First-principles data

DFT-r2SCAN run on Cl6 K2 La1 Rb1 in R3, no. 146, uniaxial strain ε = +3% along [0001] finished: static εr = 5.1
MACE-MPA-0 (machine-learned potential) run on Hf1 O6 Sb2 Sr1 in R3, no. 146 finished: lowest zone-center optical phonon frequency (negative if imaginary) = 58.66 cm^-1
MACE-MPA-0 (machine-learned potential) run on Co6 Ga3 Nb2 Ti1 in Immm, no. 71 finished: ΔEf = -0.38 eV per atom
DFT-r2SCAN run on Ga2SbN2As in P3m1 finished: mean atomic volume = 17.2 A^3/atom
SOGGA run on As2 Cs2 K2 Zn1 in R-3m, no. 166 finished: lowest zone-center optical phonon frequency (negative if imaginary) = 34.62 cm^-1
PET-OMat-S (machine-learned potential) run on Cd1 Pb3 Se4 in Pm-3m, no. 221 finished: K0 = 48 GPa
DFT-r2SCAN run on Cd3HgSTe3 in Pm, at 6 GPa finished: mean atomic volume = 29.3 A^3/atom
DFT-r2SCAN run on As2 B1 Ga1 in P3m1, no. 156, +2.4% (0001) biaxial strain finished: E(ε) − E(0) = 13.73 meV atom⁻¹, avg. in-plane stress (+ = tension) = 4.822 GPa